Calculated properties

SCAN0 run on FrMnP [P4/nmm] finished: net spin moment = 0.0 μ_B/atom
HSE06 run on Ti₂Cu₃ [I4/mmm], biaxial ε_∥ = +1%, (001) plane (remark: doubtful: the k-mesh, or the interpolation on it, may be too coarse) finished: net spin moment = 0.3 μ_B/atom
PBEsol run on Sr₃Sc₂Cr₂As₂O₅ [I4/mmm] finished: net spin moment = 0.0 μ_B/atom
PBEsol run on CrFe₃PtNi [Pmm2], at 2.5 GPa (remark: doubtful) finished: net spin moment = 1.0 μ_B/atom
MVS run on Mn₄PtPdNi₂ [Cmmm], at 10 GPa finished: net spin moment = 2.1 μ_B/atom
rVV10 run on C₁₂H₂₄MnN₆O₂S₄ [P2₁/c], at 4 GPa (remark: doubtful: the cell isn't fully relaxed) finished: net spin moment = 0.1 μ_B/atom
r2SCAN run on Sc₂Co₃Ir₃B₄ [P6/mmm], [11̄00], [0001] shear strain component = +3.38% finished: net spin moment = 0.1 μ_B/atom
r²SCAN+rVV10 run on C8H32B6CrO2 [P21/c], at 4.5 GPa (remark: not the ground state; doubtful: the run may have ended in a false, metastable or unconverged electronic or spin state) finished: net spin moment = 0.0 μ_B/atom
HSE06 run on CrRh₂Te₄ [C2/m], biaxial ε_∥ = -3%, (100) plane finished: net spin moment = 0.6 μ_B/atom
r2SCAN run on Fe₇Co₂Al₃ [Cm] finished: net spin moment = 1.6 μ_B/atom
r2SCAN run on SmAuO₂ [R3̄m] finished: net spin moment = 1.2 μ_B/atom
r2SCAN run on Sr₃Cu₂Fe₂O₅S₂ [I4/mmm], biaxial ε_∥ = +1%, (001) plane finished: net spin moment = 0.7 μ_B/atom